We ran HSE on a phosphorus dopant on an aluminum site in amorphous Zr2Al2O7 (arithmetic mean over sites) (remark: this method missed its lab check; a learned potential made the glass; only 3 of 6 sites gave a value) and found that its vertical level above valence band (charge +1 to +2) is 0.87 eV, its vertical level below conduction band (charge +1 to +2) is 4.20 eV, its vertical level above valence band (charge +1 to 0) is 4.65 eV and its vertical level below conduction band (charge +1 to 0) is 0.42 eV.
When amorphous B7N3 (3.190 g/cm3) is calculated with r2SCAN+rVV10 (remark: a learned potential made the glass; the glass is under strong stress), the harmonic heat capacity (500 K) is 1.40 J/(g K) and the harmonic heat capacity (600 K) is 1.56 J/(g K).